At the PET-MAD (a learned potential, unrelaxed) level, P for Ge in the film (site 3, with 5 Ti and 2 Ge as neighbours) at a contact of amorphous Ti0.50(Si,Ge)0.50 on Si0.5Ge0.5, sample 3 shows a segregation energy from the bulk of -1.08 eV.